Calculated properties

Formula; Symmetry; Case; Method; Remark; Result
monolayer Ga₂Te₃ in the α-In₂Se₃ structure; -; polar initial geometry, 4-coordinated metal lower and 6-coordinated metal upper, then relaxed; DFT-r2SCAN; "not checked against measurements; the polar form is unstable; another form is lower than the polar one"; "lattice constant 4.115 Å; thickness between its outer atomic planes 6.88 Å; height of the middle anion above the metals' mean 0.415 Å; out-of-plane 2D polarization (positive upward) -7.62 pC/m; electrostatic potential step (vacuum above minus below) -0.861 V"
wurtzite AlN; P63mc; Sb on N's site, charge +2, spin 1, about Cs symmetry, nucleus: N with 4 Al at 1.85 to 1.92 Å, 3.15 Å from the atom with the most spin, mean of 2 alike; r2SCAN on HSE06 geometries; in a test radical the isotropic part was over 25% off the all-electron value; "isotropic ¹⁴N hyperfine coupling a 7.63 MHz; axial ¹⁴N hyperfine coupling b (A∥ = a + 2b) 2.72 MHz"
wurtzite GaN; P63mc; interstitial Pt, charge +3, spin 1/2, about C1 symmetry, nucleus: Ga with 4 N at 1.82 to 2.08 Å and 1 Pt at 2.40 Å, 2.4 Å from the atom with the most spin; PBEsol on HSE06 geometries; this charge is never the stable one; "quadrupole coupling eQVzz/h of ⁶⁹Ga -58.5 MHz; net spin on the atom (in its Voronoi cell) -0.002 electrons"
amorphous In-Ga-Zn oxide (In:Ga:Zn = 2:1:2); -; Zn atom (bonded to 5 O at 1.95 to 2.32 Å), defect-free, quenched sample 7; DFT-r2SCAN; "such values missed their lab check; a learned potential made the glass"; "quadrupole coupling C_Q of ⁶⁷Zn -10.7 MHz; field-gradient asymmetry η 0.43"
cubic TiN; Fm-3m, no. 225; atomic oxygen adsorbed on the (100) surface, stepped (501) surface without reconstruction, 10.5 Å terraces, step edges parallel to [010], one O for every 8.4 Å of step, at the terrace center and 1-fold coordinated by terrace Ti; DFT-PBEsol; -; "height above the unrelaxed terrace 2.16 Å; shortest O-Ti distance 1.66 Å"
indium gallium oxide (amorphous, 2 In per 1 Ga); -; O atom (neighbours Ga at 1.80 Å (which has 4 O), In at 2.05 Å (6 O), In at 2.11 Å (6 O)), defect-free melt-quenched model 1, after rearrangement to a lower-energy configuration, 1 eV broadening, energies calibrated against the measured peak of ZnO; LAK with a full core hole on r2SCAN geometries; "such values missed their lab check; a learned potential made the glass"; "onset of the O K-edge absorption (where the cross-section reaches 0.25 Mb) 531.77 eV; centroid of the O K-edge absorption (over 528 to 548 eV) 538.77 eV; peak energy of the O K-edge absorption (1st of 2 peaks) 534.2 eV; peak energy of the O K-edge absorption (2nd of 2 peaks) 539.8 eV"
HF-induced splitting of Cd(OH)(H₂O)₂-TeH (CdTe model cluster) at its Cd–Te bond under aqueous conditions; -; 3 extra explicit H2O, [etchant] = 1 M, incoming ligand coordinates to the metal first; r2SCAN-D4/SMD//B3LYP-D4; "this method missed its lab check; the metal has fewer neighbors than in many solids, so may react far more easily than its film; the metal may hold too few waters; ωB97M-V's barriers on metals are below measured ones"; "Gibbs energy barrier at 25 °C (largest rise from the reactants or any minimum reached first) 69.2 kJ/mol; log10 of the Eyring rate per bond in s⁻¹ (25 °C, 1 mol/L of etchant) 0.7"
single titanium adatom on ruthenium (0001) subjected to 3% in-plane biaxial compression; -; -; DFT-PBEsol; the same calculation in r2SCAN+rVV10 missed its lab check on metal adatoms; adsorption energy from the free atom (negative if bound) -6.561 eV
anatase TiO₂; I4₁/amd, no. 141; vanadium substituting for Ti, charge -1, spin 1, about C2v symmetry, nucleus: Ti with 6 O at 1.88 to 1.99 Å, 3.75 Å from the atom with the most spin, mean of 2 alike; DD-PBE0 on HSE06 geometries; -; net spin on the atom (in its Voronoi cell) 0.020 electrons
Ga7AlAs8; F-43m; Ag on Ga's site, an ordered alloy, on the 24g site with 4 As neighbours at a mean 2.46 Å; DD-RSH-CAM; "spin-orbit coupling matters here, and is left out; may be too deep; less sure for a partly filled d or f shell"; "transition level above valence band (0/-1) 0.40 eV; transition level below conduction band (0/-1) 1.31 eV; transition level above valence band (-1/-2) 0.82 eV; transition level below conduction band (-1/-2) 0.89 eV"
gallium zinc oxide (amorphous, 2 Ga per 1 Zn); -; O atom (bonded to 2 Ga and 1 Zn at 1.82 to 2.05 Å) (the higher in coupling of 2 such), no defects, quench #4; DFT-r2SCAN; "such values missed their lab check; a learned potential made the glass; the sign means little, as η is near 1"; "quadrupole coupling C_Q of ¹⁷O 5.01 MHz; field-gradient asymmetry η 0.97"
SiICH₃* → SiCH₃* + I* elementary reaction on Si-terminated ZrSi₂ ((021) facet, axes c < a < b); -; -; harmonic transition-state theory on RPBE//rev-vdW-DF2; -; "log10 of the forward rate constant in s⁻¹ (200 °C) 10.2; log10 of the forward rate constant in s⁻¹ (300 °C) 10.6; log10 of the forward rate constant in s⁻¹ (400 °C) 10.9; log10 of the backward rate constant in s⁻¹ (300 °C, per site at unit coverages) 3.0"
surface-hydroxylated (0001) α-Al₂O₃ (areal density of bridging OH = 15.3 nm⁻²); -; "C atom (in CH3In; bonded to 3 H and In) of the adsorbed product of the step O-H* + O-InMe2* → (O)2InMe* + CH4 (earlier: InMe3 binds at O-H and loses Me as CH4), θ = 0.73 nm⁻²"; HSE06 ΔSCF on r2SCAN+rVV10 geometries; "its lab check passed, but had no case like this; the product may have lower forms"; core-level C 1s binding energy (from the vacuum level of the adsorbate-free surface, calibrated to one measured line) 288.62 eV
gas-phase ion-pair formation e⁻ + Ge(OH)(iPr-amd) → Ge(OH)⁺ + iPr-amd⁻ + e⁻; -; iPr-amd: N,N'-diisopropylacetamidinato; PBE0-D3(BJ)//ωB97X-D3(BJ); not checked against measurements; thermochemical threshold energy at 0 K 8.82 eV
atomic nitrogen adlayer on the θ-CuAl₂(101) surface with Al/Cu termination; -; A = 1.41 nm²; r2SCAN+rVV10//rev-vdW-DF2; "not checked against measurements; the surface itself rearranges; lies above a mixture of thinner and denser layers in rev-vdW-DF2"; mean formation energy per adsorbate (8.5 per nm², against N2(g)) -1.14 eV
the aqueous cleavage of the Si-Si bond of SiF3-SiH2PH2 (a cluster model of phosphorus-doped silicon) by HF2⁻; -; 3 further explicit waters, etchant at 1 mol/L, associative path; r2SCAN-D4/SMD//B3LYP-D4; "this method missed its lab check; the change with temperature is unreliable"; log10 of the Eyring rate per bond in s⁻¹ (80 °C, 1 mol/L of etchant) 5.4